Calculated properties

- copper, slab cut parallel to the (111) plane, about 8 Å thick, with Au for the outermost Cu: LDA density of states within about 0.2 eV of the Fermi level 0.284 states/eV per atom
- PbSn3O8 (010) (Cmmm), 10.4 Å film: PBE electron affinity 6.9 eV
- Sr2Co2O5 (P4/mmm), neutral Sr vacancy (V_Sr), 36-atom cell: PBE (remark: doubtful) density of states within about 0.4 eV of the Fermi level 0.471 states/eV per atom, spin polarisation near the Fermi level -77.47 %
- PdCoPt3Ni3 (P-4m2), substitutional Cu impurity at the Pt site (Cu_Pt) (next to 4 Ni, 4 Pd and 4 Pt), 16.7% Cu: PW91 density of states within about 0.4 eV of the Fermi level 1.217 states/eV per atom, spin polarisation near the Fermi level -50.11 %, net spin moment of the cell 9.774 μB, largest spin moment on one atom 1.888 μB
- Zn2InGaAl2O8 (C2/m): SevenNet-l3i5 (machine-learned potential) bulk modulus 168 GPa
- tantalum(V) oxide (010) (Cmmm), 19.4 Å film: AM05 electron affinity 4.6 eV; vs measured: Ta2O5 (phase not stated): electron affinity = 3.3 eV
- SnPtS2Se2 (Pm), 2D slab, 2 layers: rev-vdW-DF2 (remark: doubtful) ionization energy 6.2 eV
- Al2PSb (P3m1), neutral Al vacancy (V_Al) (next to 1 P and 3 Sb), 36-atom cell, from the pure elements: PET-OMat-S (machine-learned potential) defect formation energy 2.0 eV
- CuPt-ordered InGaSb2 (11-20) (R3m), 6.7 Å film: r2SCAN electron affinity 4.5 eV
- Ru2GeSi (P21), (001) surface, 4.8 Å film: PBE work function 4.6 eV
- HfSnSe2Te2 (Pm): PBE+D3(BJ) volume 28 Å³/atom
- Al2AsP (11-20) (P3m1), 5.9 Å film: LDA mean distance to the nearest neighbour 2.359 Å, distance between the film's outermost nuclei 4.433 Å, shortest distance between two atoms 2.296 Å
- PtZnGa8 (C222), (010) surface, 17.3 Å film: PBE work function 4.0 eV
- NbWTe3S, 2D slab: LDA energy of formation -0.4 eV/atom
- Sr2ZrTiO6 (I4/m), neutral Ti-on-Sr antisite (Ti_Sr), 30-atom cell, from the pure elements: MACE-MPA-0 (machine-learned potential) defect formation energy 2.2 eV
- AlGa4P4Sb (Cm): PBE hole mass (harmonic mean over directions) 0.279 m_e, energy of mixing from Ga5P4Sb and Al5P4Sb in the Imm2 structure -6.522 meV/atom
- CdAl2HfO6 (11-20) (P-3m1), 6.8 Å film: HSE06@PBE theoretical band gap 3.7 eV
- chalcopyrite CuGaSe2 (I-42d), (110) surface, 3.9 Å film: PBE (remark: doubtful: it includes the strain energy of another functional's geometry) surface energy 0.2 J/m2
- In2Ga4PAs5 (Pm), substitutional Ge impurity at the In site (Ge_In) (next to 2 As and 2 P), 1 in 4: PBE lattice constant a 7.194 Å, lattice constant b 4.136 Å, lattice constant c 10.07 Å, mean distance from the doped site to its 4 nearest neighbours 2.514 Å, change in volume per atom -0.702 %
- CoNiGeSi (P21), (100) surface, 9.0 Å film: PBE surface energy 0.9 J/m2
- HfZrO4 (P21/m), (010) surface, 3.6 Å film: PBE electron affinity 2.6 eV
- boron monophosphide (11-20) (R-3m), 6.4 Å film: PBE ionization energy 5.3 eV
- ScY2AlO6 (P-6m2), (11-20) surface, 7.1 Å film: PBE surface energy 1.0 J/m2
- BaAgAs (P63/mmc), neutral As vacancy (V_As), 24-atom cell: HSEsol theoretical gap between filled and empty levels 0.000 eV